First-principles data

HSE03 run on C10H7F2N3O (No. 2), under 2 GPa pressure finished: calculated direct gap E_g,dir = 3.887 eV
r²SCAN run on ZnSc4As4S (No. 160), -0.5% [11-20] uniaxial strain (remark: doubtful) finished: orientationally averaged effective hole mass (harmonic average) = 2.040 mₑ
HSE06 run on BiTaS4 (Pnna) finished: calculated band gap = 0.60 eV
r2SCAN+D3(BJ)-ATM run on Ta2IrAl5 (No. 12) finished: density of electronic states g(E) within roughly 0.2 eV on either side of the Fermi level = 0.478 states/eV per atom
HSE06 run on K3AlP2 (No. 15) finished: E_form = -0.39 eV per atom
r²SCAN run on Pt2AgCu4 (No. 160) finished: lattice parameter a = 2.703 Å, c-axis length = 45.20 Å, mass per unit volume = 13.10 g/cc, ⟨d_NN⟩ = 2.572 Å
r²SCAN run on ε-NbN (P63/mmc) finished: lattice parameter a = 2.981 Å, c-axis length = 11.24 Å, mass per unit volume = 8.205 g/cc, ⟨d_NN⟩ = 2.213 Å, d_min(N–first shell) = 2.204 Å, longest N–neighbour distance in the first coordination sphere = 2.241 Å [experimental value: a = 2.958, c = 11.272 Å (ε, hexagonal); NbN (phase not stated): density 8.4 g/cm³ (298 K)]
optB88-vdW run on Pd3V2S8 (P-3m1) finished: calculated direct gap E_g,dir = 1.319 eV
PBEsol run on Ta4AuHgC2 (P-6m2) finished: E_form = -0.46 eV per atom
PBEsol run on V9MoW (Cm), at 3 GPa finished: volume per atom = 13.2 Å^3/atom
r²SCAN run on Mg2Be2ZnTe5 (No. 160), under 2 GPa pressure finished: volume per atom = 22.3 Å^3/atom
PBEsol run on CaLaFe4Pb4 (No. 123) (remark: without LO-TO splitting) finished: maximum zone-center phonon frequency (no LO-TO splitting) = 206 cm-1